Simulation summary

MnSbTe3 (space group No. 12)
functional: rev-vdW-DF2
mean distance from the Sb site to its first shell of neighbours: 2.957 Å

In4GaBSb6 (space group No. 8)
functional: DFT (r2SCAN)
remark: doubtful: the result may have an error that comes from the set-up or the analysis
mean distance from the Sb site to its first shell of neighbours: 2.705 Å

antimony trisulfide (space group No. 12)
functional: PBE+D3(BJ)
mean distance from the Sb site to its first shell of neighbours: 2.696 Å

ordered AgSbS1.5Te1.5 (space group No. 8)
functional: DFT (PBEsol)
mean distance from the Sb site to its first shell of neighbours: 2.396 Å

Au2Ni3Sb2 (space group No. 8)
functional: DFT (PBE)
mean distance from the Sb site to its first shell of neighbours: 2.670 Å

antimony pentoxide (space group No. 14)
functional: DFT (r2SCAN)
mean distance from the Sb site to its first shell of neighbours: 1.934 Å

ordered Ta0.5Nb0.5SbO5 (space group No. 6)
functional: DFT (r2SCAN)
remark: doubtful: the result may have an error that comes from the set-up or the analysis
mean distance from the Sb site to its first shell of neighbours: 1.958 Å

SbSeS (space group No. 12)
functional: PBE+D3(BJ)
mean distance from the Sb site to its first shell of neighbours: 2.929 Å